Simulation summary

| Crystal | Space group | Case | Functional | Result | experiment |
|---|---|---|---|---|---|
| cubic ZrAl3 | - | pressurized to 12 GPa | r²SCAN | electronic DOS in a window of about ±0.2 eV centered on the Fermi energy 0.400 states/eV per atom; avg. Fermi velocity vF 7.788 10⁵ m/s | - |
| monoclinic bismuth oxide (BiO2) | C2/c, monoclinic | ε_[001] = +3%, uniaxial | r²SCAN | softest optical mode frequency at q = 0 (negative if unstable) 56.91 cm⁻¹; mean clamped-ion dielectric constant 6.194; mean long-wavelength refractive index 2.489 | - |
| Al | Fm-3m | +1.12% shear strain between [001] and [110] | r²SCAN | dimensionless electron–phonon coupling λel-ph 0.384; electron MFP at room temperature 26.54 nm | unstrained Al (Fm-3m): electron–phonon coupling constant 0.38 (by McMillan's formula) |
| cubic Mg-Gd-Cu compound MgGdCu2 | Fm-3m, cubic | - | GGA-PBEsol | Debye temperature from elastic constants 223.7 K | - |
| IrGaGe | F-43m | - | RPA@r²SCAN | formation energy per atom -0.24 eV atom⁻¹ | - |
| tetragonal vanadium boride (VB) | I4_1/amd, tetragonal | - | OFR2 | calculated Eg 0.00 eV | VB (Cmcm): band gap 0 eV (metallic, no gap) |
| cubic Mg-Ti-Rh-In compound MgTiRhIn | F-43m, cubic | constrained to the MgTiRhAl lattice | DFT-LDA | calculated minimum direct band gap 1.297 eV | - |
| monoclinic lanthanum scandium tantalum oxide (LaScTa2O8) | C2, monoclinic | (100) plane strained biaxially by -3% | RS-DDH | calculated Eg 5.80 eV | - |